DFT results

Within r²SCAN, V2FeCoIr2Al2 (P-4m2) is found to have a resistivity times mean free path along worst axis of 18.0 ×10⁻¹⁶ Ω m² and a spin polarisation of current of 26 %.

Hf2Mn3Ge4 (Fmmm) was studied in r²SCAN, where its states at Fermi level with spin-orbit coupling equals 0.34 per eV per atom.

Within r²SCAN, PdAgSn2 (P-3m1) is found to have a mean Bader basin volume (Pd) of 20.0 Å³, a mean Bader basin volume (Ag) of 20.6 Å³ and a mean Bader basin volume (Sn) of 22.8 Å³.

Within r²SCAN, ScTiRh4Al2 (P4/mmm) (remark: metallic, and in good metals electrons carry most of the heat) is found to have a bulk over shear modulus of 2.82, a longitudinal sound speed of 5.98 km/s, a transverse sound speed of 2.94 km/s, a mean sound speed of 3.30 km/s, a Debye temperature of 404 K and a minimum lattice thermal conductivity of 1.1 W/(m K).

CdTe (Pbca) was studied in r²SCAN+rVV10, where its distance to the next valence band equals 0.07 eV.

Within r²SCAN, CaMgSnF6 (P312) is found to have a quadrupole coupling size (Mg) of 1.41 MHz, a highest NQR line (Mg) of 0.424 MHz, a field gradient Vzz (Sn) of -0.022 ×10²¹ V/m², a field gradient's asymmetry (Sn) of 0.00, a field gradient Vzz (F) of 3.91 ×10²¹ V/m² and a field gradient's asymmetry (F) of 0.86.

Within r²SCAN, Rh4Sn3Te (Pm) is found to have a colour CIELAB (L*) of 77, a colour CIELAB (a*) of 1, a colour CIELAB (b*) of 4 and a colour CIELAB (C*) of 4.

NaOsF8 (P4/nmm) was studied in r²SCAN, where its largest spin moment within a sphere equals 0.47 μB.

Within r²SCAN+rVV10, LaBiSe3 (P21/m) is found to have a computed least direct gap of 1.23 eV and a computed band gap with spin-orbit coupling of 0.60 eV.

CeNdOsI (R3m) was studied in r²SCAN+rVV10, where its nearest neighbours (Ce–Os) equals 2.67 Å, its nearest neighbours (Nd–Os) equals 2.91 Å and its nearest neighbours (Nd–I) equals 3.45 Å.

PrNiIn4 (Cmcm) was studied in r²SCAN, where its permittivity at 633 nm (ε1) equals -2.4 and its permittivity at 633 nm (ε2) equals 27.

La3Fe2Si4 (C2/m) was studied in r²SCAN, where its nearest neighbours (Fe–Si) equals 2.35 Å and its nearest neighbours (La–Si) equals 3.08 Å.

Within r²SCAN, BaB2S3O13 (Pnma) is found to have an electron mass (along c) of 0.57 m_e, an electron mass (along a) of 0.60 m_e and an electron mass (along b) of 0.66 m_e.

Within r²SCAN, Rh2NiSi (Fm-3m) is found to have a nearest neighbours (Rh–Ni) of 2.53 Å and a nearest neighbours (Rh–Si) of 2.53 Å.

LiCeBr5 (C2/c) was studied in HSE06, where its computed band gap equals 2.3 eV.

Fe3(O2)4(PO4)2 (P-1) was studied in r²SCAN+U+rVV10, where its shear modulus equals 10.1 GPa, its Young's modulus equals 26.0 GPa, its Poisson ratio equals 0.29, its density equals 2.81 g/cm³, its hydrostatic bulk modulus equals 13.7 GPa and its universal anisotropy index equals 5.1.

MoRh3Zn2 (P4/mmm) was studied in r²SCAN, where its formation energy equals -0.4 eV per atom.

Within r²SCAN, NiRh2Pd (P4/mmm) is found to have a Curie temperature of 825 K, a mean field temperature of 1180 K, a Curie Weiss temperature of 1170 K and a magnon bandwidth of 1100 meV.

NaAl2WO6 (C2/c) was studied in r²SCAN+U, where its mean electron effective mass equals 8.30 electron masses.

Within HSE06, C4H16Cl2CuN4O8 (P-1) is found to have a computed band gap of 4.0 eV.

Ca3La2Y2 (Cmmm) was studied in r²SCAN, where its formation energy equals 0.1 eV per atom.

Ba3Sr4Ca4 (C2/m) was studied in r²SCAN, where its electrons per atom (filled shells, Ba 5p) equals 6.0 and its band centre from the Fermi level (filled shells, Ba 5p) equals -14.50 eV.

Sr2Ag(BO3)2 (C2/m) was studied in r²SCAN, where its mean Bader charge (Ag) equals 0.95 e, its mean Bader charge (Sr) equals 1.66 e, its mean Bader charge (B) equals 2.39 e and its mean Bader charge (O) equals -1.51 e.

Within r²SCAN+rVV10, Rb2Au2UTe4 (C2/m) is found to have a volume of 34 Å³ per atom.

Within r²SCAN, GdAl3 (R-3m) is found to have a formation energy of -0.4 eV per atom.

Within r²SCAN, LiCm2RuO6 (P21/c) is found to have a computed band gap of 1.1 eV.

Within HSE06, RbK2Mn2F7 (I4/mmm) is found to have a computed band gap of 5.1 eV.

Within r²SCAN, SrRhPdSn2 (P4/nmm) is found to have an electrons per atom (filled shells, Sn 5p) of 2.8 and a band centre from the Fermi level (filled shells, Sn 5p) of -2.85 eV.

Within r²SCAN, Ba2In5Sn3 (Ibam) is found to have a resistivity times mean free path along worst axis of 84.3 ×10⁻¹⁶ Ω m².

Within r²SCAN, AgAu7In2Sn2 (I4/mmm) is found to have a width of hyperbolic range of 0.00 eV and a mean interband ε2 from 800 to 2500 nm of 63.

ScPdPtSn (F-43m) was studied in r²SCAN, where its permittivity at 633 nm (ε1) equals -7.1 and its permittivity at 633 nm (ε2) equals 12.

Pd5AgAs (P4/mmm) was studied in r²SCAN, where its shear modulus equals 46.8 GPa, its Young's modulus equals 127 GPa, its Poisson ratio equals 0.36, its density equals 10.6 g/cm³, its hydrostatic bulk modulus equals 153 GPa and its universal anisotropy index equals 0.34.